Calculated properties

compound; space group; theory; result
C12H20N6O2; P-1; HSE; calculated bandgap energy 5.59 eV
YPt7Bi2P2; I4/mmm, no. 139; r²SCAN; enthalpy of formation -0.70 eV per atom